## LiSnB6 (space group Cmce)
r2SCAN+rVV10 with the gap of HSE06, with independent particles results
film k at 633 nm: 0.00
film RI at 633 nm: 3.10

## cubic cadmium thioindate (space group Fd-3m, cubic)
r2SCAN with the gap of HSE06, with independent particles results
film k at 633 nm: 0.00
film RI at 633 nm: 2.63

## orthorhombic AgBiHg2Ti4O12 (space group Immm, orthorhombic)
r2SCAN+rVV10 with the gap of HSE06, with independent particles results
film k at 633 nm: 0.00
film RI at 633 nm: 2.78

## tetragonal AgCdGaSiP2S2 (space group P-421m, tetragonal)
r2SCAN with the gap of HSE06, with independent particles results
film k at 633 nm: 0.00
film RI at 633 nm: 2.85

## tetragonal ordered AgHg0.75Zn0.25AuO4 (space group P-4, tetragonal)
r2SCAN+rVV10 with the gap of HSE06, with independent particles results
film k at 633 nm: 0.19
film RI at 633 nm: 3.22

## rutile (titania)
r2SCAN with the gap of HSE06, with independent particles results
film k at 633 nm: 0.00
film RI at 633 nm: 2.55

## monoclinic LiGaWMo2O8 (space group Cm, monoclinic)
r2SCAN with the gap of HSE06, with independent particles results
film k at 633 nm: 0.00
film RI at 633 nm: 2.54

## monoclinic Tl8YBi7O16 (space group P2, monoclinic)
r2SCAN with the gap of HSE06, with independent particles results
film k at 633 nm: 0.00
film RI at 633 nm: 2.44

## rhombohedral Pb7Ti4Sn3O21 (space group R3, rhombohedral)
r2SCAN with the gap of HSE06, with independent particles results
film k at 633 nm: 0.00
film RI at 633 nm: 2.47